DFT results

- MnAl [P4/mmm], +1.5% uniaxial strain along [110]: PET-OMat-S (machine-learned potential) total energy per atom referenced to zero strain 1.420 meV per atom, uniaxial stress (tension positive) 2.071 GPa
- C2H6Cl5SeTa [Cmc21], at 0.5 GPa: HSE06+D3 maximum first-shell bond length around hydrogen 1.087 Å, relative volume change -5.474 %
- intermetallic Fe2Co5Ni3 [P3m1, trigonal]: BEEF-vdW (remark: doubtful: it includes the strain energy of another functional's geometry) ΔE_f 0.02 eV per atom
- LuTiTaO6 (lutetium titanium tantalum oxide) [P-31c, trigonal], cell parameters taken from LaTiTaO6: MN15 calculated direct gap E_g,dir 6.731 eV
- Ta3TiC2Pb2 [P3m1]: r²SCAN+SOC V/N 16.1 A^3/atom
- VMoCl6 (vanadium molybdenum chloride) [R-3, rhombohedral]: HSE06 volumetric mass density 3.352 g cm⁻³, average nearest-neighbor distance 2.402 Å, unit-cell edge length a 6.120 Å, unit-cell parameter c 16.48 Å, average nearest-neighbor distance at the 2-coordinate Cl site 2.423 Å
- Ge2Si3 [Imma, orthorhombic], ε_biax = -2% in the (010) plane: HSE06 calculated direct gap E_g,dir 0.673 eV
- FeS (iron sulfide) [P6_3/mmc, hexagonal], cell parameters taken from VS: r²SCAN+rVV10 calculated bandgap energy 0.00 eV; vs measured: FeS (P-62c): band gap = 0.1 eV (p-type)
- SrTaO2 (strontium tantalum oxide) [C2/m, monoclinic]: OFR2 mean density of states in a window of roughly ±0.2 eV centred on E_F 0.496 states/eV per atom, mean Fermi speed 4.291 10⁵ m/s
- LaCe2Fe3Ge9 (lanthanum cerium iron germanide) [Fmm2, orthorhombic], under biaxial strain of +1.5% in the (001) plane, other dimensions fixed: PBEsol mean density of states in a window of roughly ±0.4 eV centred on E_F 1.469 states/eV per atom, total energy per atom referenced to zero strain 6.399 meV per atom, direction-averaged in-plane stress σ_ip (positive for tension) 3.620 GPa
- Nb2Sn3Ge [Fdd2], +2.4% uniaxial strain along [001]: PBEsol V/N 21.0 A^3/atom
- CsCl-type CoSi [Pm-3m], -4.5% biaxial strain in the (001) plane, other dimensions held: r²SCAN+rVV10 mean density of states in a window of roughly ±0.2 eV centred on E_F 0.425 states/eV per atom, mean Fermi speed 3.534 10⁵ m/s, near-E_F spin polarization -48.49 %, max. atomic spin moment m_s 0.675 μ_B, total energy per atom referenced to zero strain 67.62 meV per atom, direction-averaged in-plane stress σ_ip (positive for tension) -23.77 GPa
- intermetallic TaCo2Cu [Fm-3m, cubic]: MACE-MPA-0 (machine-learned potential) lowest q = 0 optical phonon frequency ν_opt (minus sign if imaginary) 166.3 cm^-1
- wolframite-type GaTaO4: MACE-MPA-0+D3(BJ) (machine-learned potential) V/N 10.8 A^3/atom
- Cu6GaSb (copper gallium antimonide) [Pmm2, orthorhombic], shear strain of +4.5% between the [001] and [100] directions: r2SCAN average nearest-neighbor distance 2.561 Å, shortest Sb–neighbor distance in the first coordination shell 2.657 Å, maximum first-shell bond length around antimony 2.776 Å
- Mg2BiSbN4 [Pmn2_1, orthorhombic]: r2SCAN V/N 15.1 A^3/atom
- Mg2LaTaO6 (magnesium lanthanum tantalum oxide) [R-3, rhombohedral]: PBEsol strong-absorption onset (α = 10 μm⁻¹) 4.437 eV, 589 nm reflectivity 14.25 %, n(589 nm) 2.213, optical constant k at λ = 589 nm 0.000, n(193 nm) 2.020, optical constant k at λ = 193 nm 1.280
- RaAg2SiS4 [I222, orthorhombic], shear strain of +2.4% between the [010] and [001] directions: LAK calculated bandgap energy 1.74 eV
- AgAlGeS4 [P1, triclinic]: LDA (remark: doubtful) hole effective mass (harmonic mean over directions) 0.948 m₀
- delafossite LaCuO2 [R-3m, rhombohedral], ε_biax = +0.8% in the (10-10) plane: PBEsol electron band mass 0.76 m₀
- intermetallic Ti3Ga [I4/mmm, tetragonal]: PBEsol mean density of states in a window of roughly ±0.2 eV centred on E_F 0.932 states/eV per atom, mean Fermi speed 2.521 10⁵ m/s
- cubic KMnCl3, ε_biax = -3% in the (111) plane: r2SCAN max. atomic spin moment m_s 4.450 μ_B, total energy per atom referenced to zero strain 9.536 meV per atom, direction-averaged in-plane stress σ_ip (positive for tension) -2.122 GPa; vs measured: unstrained KMnCl3 (α, Pnma): ordered moment = 4.6 μB (for Mn)
- A15 V3Pt, under 3 GPa pressure: TM mean density of states in a window of roughly ±0.2 eV centred on E_F 1.406 states/eV per atom
- BaCuTe2 (barium copper telluride) [P4/nmm, tetragonal], ε_biax = -0.5% in the (001) plane: r2SCAN lattice strain Δd/d_0 of the (001) planes 0.285 %